DFT results

| formula | symmetry | theory | surface energy γ [J/m2] |
|---|---|---|---|
| (001)-oriented tetragonal vanadium nitride V4N5 surface | I4/m | r2SCAN meta-GGA | 1.0 |